Computed values

## rhombohedral ordered Cd0.25Hg0.75Se0.75Te0.25 (space group R3m), point defect Te_Cd×, 32-atom cell
PBE0-1/3 results
remark: doubtful
calculated widest band gap in the vicinity of the Fermi level: 1.458 eV
calculated electronic gap between occupied and empty levels: 1.458 eV
total magnetization of the cell: 0.000 μB

## YMn2Al5 (space group I4/mmm), neutral Al vacancy (13-fold site), 32-atom cell
PBEsol results
average DOS within approximately ±0.4 eV of the Fermi level: 0.572 states/eV per atom
spin polarization near the Fermi level: -21.81 %
total magnetization of the cell: 17.92 μB
highest spin moment of any atom: 2.455 μB

## monoclinic Fe2 Ni3 Pt2 (space group C2/m), (1 0 0) face, 4.1 Å film
r2SCAN results
calculated bandgap energy: 0.00 eV

## Mn3Au4 (space group I4/mmm), (110) surface, 11.7 Å film
GAM results
remark: not the ground state; doubtful: it includes the strain energy of another functional's geometry
surface energy γ: 0.67 J/m^2

## Sc4SbS3 (space group P63/mmc)
r2SCAN+rVV10 results
average DOS within approximately ±0.4 eV of the Fermi level: 0.467 states/eV per atom

## monoclinic silicon monotelluride (space group C2), nanosheet, 2 layers
r2SCAN+D3(BJ) results
cleaving energy: 0.26 J/m^2

## V2MoAl (space group Ama2)
LDA results
remark: doubtful: it includes the strain energy of another functional's geometry
formation enthalpy: -0.18 eV/atom

## monoclinic GaTe (space group C2/m)
LDA results
electron effective mass: 0.15 m_0